With HSE06+D3, we obtain for Cd₃BeSe₄ (I4̄2m, #121) a calculated least direct gap of 2.16 eV and a density of 5.66 g/cm³.
Calculations on the (111) surface of Cs2P3 (Fmmm) with the study of adsorption in HSE06+D4 (starting from r2SCAN+rVV10's structures) yield an adsorption energy of CO by HSE06+D4 of -0.24 eV.
With r2SCAN, we obtain for PrRu4Sb12 (Im-3) a volume of 23.9 Å³/atom.
With DD-r2SCANH with spin-orbit coupling, we obtain for TlScF₆ (R3̄, #148) a calculated band gap of 8.71 eV.
With HSE06, we obtain for Sc₆SbSe₃ (P2₁/m, #11) a calculated band gap of 0.00 eV.
With r2SCAN+rVV10, we obtain for La3NI3 (I4132) a calculated band gap of 0.00 eV.
With r2SCAN+rVV10, we obtain for Ag2MgTe2 (P-3m1) a magnetic moment of 0.00 μB/atom.
With r2SCAN, we obtain for NiPdGe₂ (Pmc2₁, #26) a calculated band gap of 0.00 eV.
With r2SCAN (on a learned potential's structures, which DFT didn't relax again where its forces were small, with any size correction from that potential's own relaxations), we obtain for ordered Ba₀.₈Sr₀.₂O (I4/m, #87) a migration barrier for interstitial Cu along the easiest path of 0.485 eV.
With r2SCAN, we obtain for Sr₄Al₂O₆(O₂) (P2₁/c, #14) a density of 4.29 g/cm³, an energy above competing phases of 106 meV/atom and a cohesive energy of 5.52 eV/atom.
Calculations on interstitial Ag in ZnBeSi2N4 (I-4) with the study of a defect (r2SCAN, against HSE06's band edges) yield a defect's formation energy in mid-gap, under the growth that favours it of 6.20 eV and a mid-gap cost of interstitial Ag from its element of 6.20 eV.
Calculations on La₃InTe₆ (Cmc2₁, #36) with r2SCAN yield a density of 5.76 g/cm³, an energy above competing phases of 22 meV/atom and a cohesive energy of 4.29 eV/atom.
Calculations on Ba₃CoO₅ (Pnma, #62) with r2SCAN yield a largest atomic moment of 2.87 μB, a magnetisation of 0.00 T and a lead of parallel spins over the best other order of -8 meV per magnetic atom.
With r2SCAN+rVV10, we obtain for Pb2Bi2Te5 (P-3m1) a volume of 34.6 Å³/atom.
With r2SCAN, we obtain for Ta2Pt3S8 (Pbam) a volume of 20.7 Å³/atom.
Calculations on Y₃HfIr₄ (P4/mmm, #123) with r2SCAN yield a volume of 19.3 Å³/atom.
Calculations on MnFeGa(112̄4) (P6₃/mmc, #194) with r2SCAN yield a work function of 4.29 eV.
With r2SCAN+rVV10, we obtain for MgSeO4 (Cmcm) a density of 3.91 g/cm³, an energy above competing phases of -75 meV/atom and a cohesive energy of 4.25 eV/atom.
Calculations on P on Se's site in WMo3Se8 (P-6m2) with r2SCAN+rVV10, against HSE06's band edges yield a defect's acceptor level, above the valence-band top of 0.04 eV and a defect's deepest level, from the nearer band edge of 0.04 eV.
With r2SCAN, we obtain for the (101) surface of Ta2Ir3B5 (Imm2) a surface energy of 2.45 J/m2.
With optB86b-vdW, we obtain for In₃Se₄ (R3̄m, #166) a volume of 29.3 Å³/atom.
With r2SCAN, we obtain for Ni3RuSi4 (Pm) a magnetic moment of 0.00 μB/atom.
With r2SCAN, we obtain for Ba₂IrO₅ (Pnma, #62) a bulk modulus of 90 GPa.
Calculations on Zr₅As₂Te₄ (R3̄m, #166) with r2SCAN+rVV10 yield a volume of 24.4 Å³/atom.